First-principles data

HSE06 run on theta-aluminum oxide in C2/m, In_i, at the energy minimum of the migration path (remark: a rival form or path lies close; not checked against measurements) finished: V_rel (q = +1, EF = VBM) = 29.1 Å3, relaxation volume ΔV_rel of the +1 charge state, Fermi energy at the conduction band edge = 36.4 Å3
r2SCAN run on zinc blende silicon carbide, V_Si-Sb_Si associate, at the energy minimum of the migration path (remark: not checked against measurements) finished: defect relaxation volume for q = 0 = -0.9 Å3
HSE06 run on B4 zinc(II) oxide, V_O-In_Zn associate, ground-state structure at each charge state q (remark: the pair may not be bound; not checked against measurements) finished: V_rel (q = +3, EF = VBM) = 26.1 Å3, relaxation volume ΔV_rel of the +3 charge state, Fermi energy at the conduction band edge = 33.9 Å3, strain derivative of the defect formation energy, dE_f/dε, for biaxial tension in the (001) plane, q = +3, EF at the VBM = -353 meV/%, ∂E_form/∂ε for [100] uniaxial loading with free lateral relaxation, tensile strain positive, charge +3, Fermi energy at the VBM = -99 meV/%
DD-r2SCAN run on orthorhombic hafnia in Pca21, Y_Hf-N_O associate, ground-state structure at each charge state q (remark: not checked against measurements) finished: defect relaxation volume for q = 0 = 10.5 Å3, strain derivative of the formation energy in charge state 0 under tensile biaxial strain in the (001) plane = -162 meV/%, dE_f/dε (uniaxial stress ∥ [100], tensile ε > 0, q = 0) = 35 meV/%